crystal  space group  system  theory  remark  result
eulytine (Bi4Si3O12)  -  Bi-site Ti (Ti_Bi), sublattice concentration 1/8  DFT-r2SCAN  -  net spin moment of the cell 1 μB; largest spin moment on one atom 0.707 μB
CrIr7  Fm-3m  Cr-site Ni (Ni_Cr), sublattice concentration 1/4  DFT-PBEsol  doubtful  net spin moment of the cell 2.754 μB
MgMn2P2O8F2  P1  neutral Mg-on-Mn antisite (site 1 of 2), 30-atom cell  r2SCAN+rVV10  -  net spin moment of the cell 11 μB; largest spin moment on one atom 3.694 μB
Rb2Cu2TiS4  P42/mcm  Cu-site Cd (Cd_Cu), sublattice concentration 1/8  DFT (LDA)  doubtful: the run may have ended in a false, metastable or unconverged electronic or spin state  net spin moment of the cell 0.003 μB; largest spin moment on one atom 0.001 μB
Na2InRhO4  P2/m  Na-site Mg (Mg_Na) (site 1 of 2), sublattice concentration 1/8  DFT-PBEsol  -  net spin moment of the cell 1 μB; largest spin moment on one atom 0.626 μB
2H-SnS2  P-3m1  Ru substituting for Sn, 1 in 9  r2SCAN+rVV10  -  net spin moment of the cell 2 μB; largest spin moment on one atom 1.201 μB
Ca3N2  C2/m  C substituting for N (site 2 of 3), 1 in 12  r2SCAN+D3(BJ)-ATM  -  net spin moment of the cell 1 μB; largest spin moment on one atom 0.657 μB
Mg2Cd4S3Se3  P2/m  Se-site As (As_Se) (next to 2 Cd and 4 Mg), sublattice concentration 1/6  PBEsol+D3(BJ)  doubtful  net spin moment of the cell 0.217 μB; largest spin moment on one atom 0.088 μB
LaTlI  -  La-site Sr (Sr_La) in a sheet, sublattice concentration 1/8  DFT-PBEsol  doubtful: the moment doesn't fit the electron count, so bands are partly filled on this k-mesh  net spin moment of the cell 0.552 μB; largest spin moment on one atom 0.031 μB
tetragonal Al2RaTe4  I422  yttrium incorporated on the radium sublattice, 1 in every 4 substituted  DFT-PBEsol  doubtful  net spin moment of the cell 0.497 μB; largest spin moment on one atom 0.121 μB
pyrochlore-type In2Si2O7  -  In-site Pt (Pt_In), sublattice concentration 1/8  r2SCAN+D3(BJ)-ATM  -  net spin moment of the cell 1 μB; largest spin moment on one atom 0.525 μB
RbLiTe  P4/nmm  neutral H interstitial (H_i), supercell of 48 atoms  DFT-r2SCAN  -  net spin moment of the cell 1 μB; largest spin moment on one atom 0.598 μB
NbNi3Se4  P-43m  Ni-site Pt (Pt_Ni), sublattice concentration 1/12  vdW-DF2  doubtful: the moment doesn't fit the electron count, so bands are partly filled on this k-mesh  net spin moment of the cell 5.885 μB; largest spin moment on one atom 0.473 μB
CaNi2P2O8  R-3  Ca-site Ba (Ba_Ca), sublattice concentration 1/4  r2SCAN+rVV10  -  net spin moment of the cell 0.000 μB; largest spin moment on one atom 1.697 μB
CdZnGeO4  Cmcm  Cd-site Cu (Cu_Cd), sublattice concentration 1/4  DFT-r2SCAN  -  net spin moment of the cell 1 μB; largest spin moment on one atom 0.709 μB
NaH2I  P21/m  I-site Te (Te_I), sublattice concentration 1/8  rev-vdW-DF2  -  net spin moment of the cell 0.999 μB; largest spin moment on one atom 0.402 μB
6H-Ba3CaRu2O9  -  O-site F (F_O) (next to 1 Ru), sublattice concentration 1/18  WC  not the ground state  net spin moment of the cell 7 μB; largest spin moment on one atom 1.115 μB
rhombohedral double perovskite Ba2BiTaO6  -  Ta-site Cr (Cr_Ta), sublattice concentration 1/4  DFT-PBEsol  -  net spin moment of the cell 1 μB; largest spin moment on one atom 0.923 μB
CdIn2GeO6  R3  neutral Cd vacancy (V_Cd), supercell of 40 atoms  DFT-r2SCAN  -  net spin moment of the cell 2 μB; largest spin moment on one atom 0.319 μB
PbBPO5  P3121  neutral Li interstitial (Li_i), supercell of 24 atoms  mTASK  -  net spin moment of the cell 0.998 μB; largest spin moment on one atom 0.230 μB
TaNi5  F-43m  neutral Ni on the Ta site (Ni_Ta), supercell of 24 atoms  DFT-HSE06  doubtful  net spin moment of the cell 11.03 μB; largest spin moment on one atom 1.313 μB
WMo3Se5Te3  Pm  neutral W on the Te site (W_Te) (site 3 of 3), supercell of 24 atoms  PBEsol+SOC  doubtful: the moment doesn't fit the electron count, so bands are partly filled on this k-mesh  net spin moment of the cell 1.432 μB; largest spin moment on one atom 0.603 μB; largest orbital moment on one atom, in size 0.070 μB
MgO  Ibam  As substituting for O (site 2 of 3), 1 in 24  revTPSS  -  net spin moment of the cell 1 μB; largest spin moment on one atom 0.333 μB
Ga4Al3N3P4  Cm  neutral Al vacancy (next to 1 N), 42-atom cell  r2SCANh  doubtful: the moment doesn't fit the electron count, so bands are partly filled on this k-mesh  net spin moment of the cell 0.500 μB; largest spin moment on one atom 0.147 μB
Al2SSe2  I41md  S-site As (As_S), sublattice concentration 1/6  optPBE-vdW  -  net spin moment of the cell 1.003 μB; largest spin moment on one atom 0.356 μB
HfTaFe4  F-43m  neutral Hf vacancy (V_Hf), supercell of 24 atoms  DFT-HSE06  doubtful  net spin moment of the cell 31.99 μB
ReSTe  I-4m2  Re-site Ru (Ru_Re), sublattice concentration 1/8  DFT-PBEsol  doubtful: the cell isn't fully relaxed  net spin moment of the cell 0.424 μB; largest spin moment on one atom 0.135 μB
AlPSiS  -  neutral Si vacancy (V_Si) in a sheet, supercell of 48 atoms  WC  -  net spin moment of the cell 2 μB; largest spin moment on one atom 0.264 μB
Ga2AlPAs2  P3m1  neutral As vacancy (V_As) (site 3 of 4), supercell of 48 atoms  M08-HX  doubtful  net spin moment of the cell 0.500 μB; largest spin moment on one atom 0.046 μB
ScAl3N4  Amm2  N-site C (C_N) (next to 4 Al), sublattice concentration 1/32  r2SCAN+rVV10  -  net spin moment of the cell 1 μB; largest spin moment on one atom 0.457 μB
Ba2Cu2SSe2  C2/m  Cu-site Pb (Pb_Cu), sublattice concentration 1/8  DFT-r2SCAN  -  net spin moment of the cell 1 μB; largest spin moment on one atom 0.160 μB
alpha-CaB2H8  Fddd  neutral Ca interstitial (Ca_i), supercell of 44 atoms  DFT-r2SCAN  doubtful  net spin moment of the cell 0.444 μB; largest spin moment on one atom 0.062 μB